Computed values

r2SCAN meta-GGA gives monoclinic Ta3V [P2_1/m, no. 11] (nonmagnetic calculation) a density of 14.37 g/cm³, a cohesive energy of 7.16 eV/atom and a states at Fermi level of 0.77 per eV per atom.

r2SCAN meta-GGA gives the (331) surface of MgFeIr2 [Fm-3m] a work function of 4.3 eV.

r2SCAN meta-GGA gives Ba2MnAlN3 [P-1] an energy of formation of -0.9 eV per atom.

r2SCAN+rVV10 gives triclinic Y2Co2Se5 [P-1, no. 2] a net moment of 0.0 μB per atom.

r2SCAN+rVV10 gives monoclinic InMo2N3 [P2_1, no. 4] a volume of 13 Å³ per atom.

HSE06 hybrid DFT gives rhombohedral Sc3AlN4 [R-3m, no. 166] a computed least direct gap of 2.65 eV.

r2SCAN meta-GGA gives orthorhombic Co2Pd2GaAs [Amm2, no. 38] a density of 9.50 g/cm³, an energy above competing phases of 180 meV/atom, a cohesive energy of 4.11 eV/atom and a states at Fermi level of 0.36 per eV per atom.

DFT (PBEsol) gives CaMnN2 [P21/c] a shear modulus of 30 GPa and a Young's modulus of 83 GPa.

r2SCAN+rVV10 gives tetragonal MnZn2Ga2P4 [P-42_1m, no. 113] an energy of formation of -0.4 eV per atom.

r2SCAN meta-GGA gives C28H2O10N28S4 [P-1] (gap: HSE06, wavelength: 589, thickness: 500) a computed Kane energy of the transition across the least direct gap of 0.00 eV.

HSE06 hybrid DFT gives monoclinic Mo5O14Cl2 [Cm, no. 8] a computed least direct gap of 2.77 eV.

r2SCAN meta-GGA gives In3WO6 [P2/c] (remark: the magnetic order is undecided) a largest atomic moment of 0.52 μB, a magnetisation of 0.08 T and a size of the spin polarisation at Fermi level of 70 %.